monoclinic tin(II) oxalate (space group No. 15), Si substitutional on C, 1 in every 12 substituted | N12 | calculated maximum bandgap in the neighbourhood of the Fermi energy: 2.035 eV | calculated energy separation between the highest filled and lowest empty states: 2.035 eV
SbSI (space group C2/m) | r2SCAN+D3(BJ) | calculated maximum bandgap in the neighbourhood of the Fermi energy: 1.635 eV | calculated energy separation between the highest filled and lowest empty states: 1.635 eV; vs observed: SbSI (paraelectric, Pnma): optical gap 1.95 eV (300 K, optical absorption edge)
Pb3SnS4 (space group P-1), neutral S-on-Sn antisite, 32-atom cell, from the pure elements | r2SCAN+SOC (remark: doubtful: it includes the strain energy of another functional's geometry) | formation enthalpy: 1.23 eV
Sc2Co3Ga (space group P63/mmc), (10-10) surface, 8.6 Å film | HISS | magnetization M: 0.67 μB/atom
MgCu4Sn (space group F-43m), Sb substituting for Sn, 1 in 4 | DFT-r2SCAN | unit-cell edge length a: 7.001 Å | doped-site bond distance d_avg, averaged over the 16 nearest neighbours: 2.952 Å | volumetric strain based on volume per atom: 0.478 %
cubic Ac2VAlO6 (space group No. 225) | r2SCAN+rVV10 (remark: doubtful: the run may have ended in a false, metastable or unconverged electronic or spin state) | electronic density of states near the Fermi level (within about 0.4 eV): 0.346 states/eV per atom | near-E_F spin polarization: 100 %
tetragonal CsRb2IrO4 (space group No. 119) | DFT-PBEsol | largest atomic spin magnetic moment: 0.745 μB
triclinic Hg10SSeTe8 (space group No. 1), Sb substitutional on Te (site 7 of 8), 1 in every 16 substituted | r2SCAN+D4 (remark: doubtful: it includes the strain energy of another functional's geometry) | substitution energy E_sub: 0.90 eV
ThSi2-type yttrium disilicide (space group No. 141), Mn substitutional on Y, 1 in every 10 substituted | DFT-HSE06 | electronic density of states near the Fermi level (within about 0.4 eV): 0.353 states/eV per atom | near-E_F spin polarization: -0.04 % | total magnetization of the cell: 4.417 μB | largest atomic spin magnetic moment: 4.384 μB
cubic Pb2TiNbO6 (space group No. 225), Bi substitutional on Pb, 1 in every 8 substituted | DFT-PBEsol | substitution energy E_sub: 1.99 eV
tetragonal CsMg2Cd2As3 (space group No. 115) | mTASK | calculated maximum bandgap in the neighbourhood of the Fermi energy: 2.103 eV | calculated energy separation between the highest filled and lowest empty states: 2.103 eV
tetragonal Fe5Co (space group No. 123) | DFT-PBEsol | near-E_F spin polarization: 11.89 % | largest atomic spin magnetic moment: 2.591 μB